DFT results

According to DFT (r2SCAN), Y5Zn2Te [I4/mcm] has an interstitial electron count per f.u. of 0.24. According to r2SCAN+U, trigonal MoInZnF<sub>6</sub> [P312] has an rms thermal displacement of Zn atoms parallel to c at 298 K of 0.166 Å, an rms displacement of Zn perpendicular to c at 298 K of 0.117 Å, an rms thermal displacement of In atoms parallel to c at 298 K of 0.180 Å, an rms displacement of In perpendicular to c at 298 K of 0.177 Å, an rms thermal displacement of Mo atoms parallel to c at 298 K of 0.146 Å and an rms displacement of Mo perpendicular to c at 298 K of 0.111 Å. At the r2SCAN+U level, monoclinic IrCuBiO<sub>6</sub> [Pc] shows a principal component of the electric field gradient at the iridium site of 15.3 ×10²¹ V/m², an Ir-site field-gradient asymmetry parameter of 0.72, an absolute value of eQV_zz/h at the iridium nucleus of 302 MHz and a highest nuclear quadrupole resonance frequency of iridium of 163 MHz. At the r2SCAN+U level, triclinic Fe<sub>3</sub>CoBi<sub>4</sub>O<sub>12</sub> [P1] shows a net spin moment of 0.05 μB/atom.